Simulation summary

crystal; functional; remark; log10(k_∞/cm³ molecule⁻¹ s⁻¹) at 100 °C; log10(k_∞/cm³ molecule⁻¹ s⁻¹) at 200 °C; log10(k_∞/cm³ molecule⁻¹ s⁻¹) at 300 °C; log10(k_∞/cm³ molecule⁻¹ s⁻¹) at 400 °C
gas-phase reaction SnCl3I + HI → SnCl2I2 + HCl; transition-state theory with Eckart tunneling on PBE0-D3(BJ)//ωB97X-D3(BJ); the same calculation in ωB97M-V missed its lab check on rates; -21.2; -19.5; -18.4; -17.5